Calculated properties

* Pd<sub>7</sub>GaAs<sub>2</sub> [#139], (100) slab, 7.9 Å thick film: r2SCAN+SOC density of states within about 0.2 eV of the Fermi level 0.398 states/eV per atom
* NbMoS3Se [Pm], sheet, 4 layers: HSE03 density of states within about 0.2 eV of the Fermi level 0.403 states/eV per atom
* Rh2CoAl, (11-20) film, about 8 Å thick, with Ni for the outermost Al: r2SCAN density of states within about 0.2 eV of the Fermi level 0.962 states/eV per atom, spin polarisation near the Fermi level -24.55 %, largest spin moment on one atom 2.093 μB
* Ba<sub>2</sub>Zn<sub>2</sub>Al [#12], (010) slab, 9.9 Å thick film: HSE06 density of states within about 0.2 eV of the Fermi level 0.492 states/eV per atom
* PdCuZnAl [F-43m], (110) surface, 6.3 Å film: r2SCAN (remark: doubtful: the k-mesh, or the interpolation on it, may be too coarse) density of states within about 0.2 eV of the Fermi level 0.336 states/eV per atom
* Mn<sub>3</sub>Ga<sub>4</sub> [#166], (0001) slab, 6.5 Å thick film: PBEsol density of states within about 0.2 eV of the Fermi level 0.706 states/eV per atom, spin polarisation near the Fermi level -59.65 %, largest spin moment on one atom 2.775 μB
* HfPd<sub>2</sub>Si<sub>2</sub> [#139], (100) slab, 7.8 Å thick film: WC density of states within about 0.2 eV of the Fermi level 0.626 states/eV per atom
* Sc2As [P4/nmm], (001) surface, 7.4 Å film: r2SCAN+D3(BJ)-ATM density of states within about 0.2 eV of the Fermi level 0.925 states/eV per atom